DFT results

* CuZrNS (space group R-3m): r2SCAN vibrational Helmholtz free energy at 50 K 50 meV/atom, vibrational Helmholtz free energy at 100 K 48 meV/atom, vibrational Helmholtz free energy at 200 K 34 meV/atom, vibrational Helmholtz free energy at 298 K 12 meV/atom, vibrational Helmholtz free energy at 600 K -96 meV/atom, vibrational Helmholtz free energy at 1000 K -296 meV/atom
* Na3SbO3 (space group I-43m): r2SCAN vibrational Helmholtz free energy at 50 K 50 meV/atom, vibrational Helmholtz free energy at 100 K 48 meV/atom, vibrational Helmholtz free energy at 200 K 36 meV/atom, vibrational Helmholtz free energy at 298 K 15 meV/atom, vibrational Helmholtz free energy at 600 K -90 meV/atom, vibrational Helmholtz free energy at 1000 K -286 meV/atom
* Ba2P7Cl (space group P2_1/m): r²SCAN+rVV10 vibrational Helmholtz free energy at 50 K 41 meV/atom, vibrational Helmholtz free energy at 100 K 37 meV/atom, vibrational Helmholtz free energy at 200 K 18 meV/atom, vibrational Helmholtz free energy at 298 K -9 meV/atom, vibrational Helmholtz free energy at 600 K -135 meV/atom, vibrational Helmholtz free energy at 1000 K -361 meV/atom
* LiNbO2 (space group P63/mmc): r2SCAN vibrational Helmholtz free energy at 50 K 73 meV/atom, vibrational Helmholtz free energy at 100 K 72 meV/atom, vibrational Helmholtz free energy at 200 K 67 meV/atom, vibrational Helmholtz free energy at 298 K 56 meV/atom, vibrational Helmholtz free energy at 600 K -15 meV/atom, vibrational Helmholtz free energy at 1000 K -163 meV/atom
* Mg2C3 (space group Pnnm): r2SCAN vibrational Helmholtz free energy at 50 K 96 meV/atom, vibrational Helmholtz free energy at 100 K 96 meV/atom, vibrational Helmholtz free energy at 200 K 90 meV/atom, vibrational Helmholtz free energy at 298 K 78 meV/atom, vibrational Helmholtz free energy at 600 K 11 meV/atom, vibrational Helmholtz free energy at 1000 K -130 meV/atom
* β-gallium(II) sulfide: r²SCAN+rVV10 vibrational Helmholtz free energy at 50 K 41 meV/atom, vibrational Helmholtz free energy at 100 K 38 meV/atom, vibrational Helmholtz free energy at 200 K 22 meV/atom, vibrational Helmholtz free energy at 298 K -3 meV/atom, vibrational Helmholtz free energy at 600 K -121 meV/atom, vibrational Helmholtz free energy at 1000 K -336 meV/atom
* CoAsS (space group P213): r2SCAN vibrational Helmholtz free energy at 50 K 50 meV/atom, vibrational Helmholtz free energy at 100 K 49 meV/atom, vibrational Helmholtz free energy at 200 K 39 meV/atom, vibrational Helmholtz free energy at 298 K 21 meV/atom, vibrational Helmholtz free energy at 600 K -75 meV/atom, vibrational Helmholtz free energy at 1000 K -260 meV/atom
* CaMgGe (space group Pnma): r2SCAN vibrational Helmholtz free energy at 50 K 32 meV/atom, vibrational Helmholtz free energy at 100 K 29 meV/atom, vibrational Helmholtz free energy at 200 K 11 meV/atom, vibrational Helmholtz free energy at 298 K -17 meV/atom, vibrational Helmholtz free energy at 600 K -146 meV/atom, vibrational Helmholtz free energy at 1000 K -376 meV/atom
* Ag2MgSnTe4 (space group I-4): r²SCAN+rVV10 vibrational Helmholtz free energy at 50 K 19 meV/atom, vibrational Helmholtz free energy at 100 K 11 meV/atom, vibrational Helmholtz free energy at 200 K -20 meV/atom, vibrational Helmholtz free energy at 298 K -62 meV/atom, vibrational Helmholtz free energy at 600 K -236 meV/atom, vibrational Helmholtz free energy at 1000 K -526 meV/atom
* Ca2Zr3O8 (space group C2/m): r2SCAN vibrational Helmholtz free energy at 50 K 64 meV/atom, vibrational Helmholtz free energy at 100 K 62 meV/atom, vibrational Helmholtz free energy at 200 K 54 meV/atom, vibrational Helmholtz free energy at 298 K 38 meV/atom, vibrational Helmholtz free energy at 600 K -47 meV/atom, vibrational Helmholtz free energy at 1000 K -217 meV/atom
* NaTiO(AsO4) (space group P21/c): r2SCAN vibrational Helmholtz free energy at 50 K 72 meV/atom, vibrational Helmholtz free energy at 100 K 71 meV/atom, vibrational Helmholtz free energy at 200 K 62 meV/atom, vibrational Helmholtz free energy at 298 K 46 meV/atom, vibrational Helmholtz free energy at 600 K -38 meV/atom, vibrational Helmholtz free energy at 1000 K -204 meV/atom
* zeta-dimanganese nitride: r2SCAN vibrational Helmholtz free energy at 50 K 52 meV/atom, vibrational Helmholtz free energy at 100 K 50 meV/atom, vibrational Helmholtz free energy at 200 K 39 meV/atom, vibrational Helmholtz free energy at 298 K 19 meV/atom, vibrational Helmholtz free energy at 600 K -80 meV/atom, vibrational Helmholtz free energy at 1000 K -270 meV/atom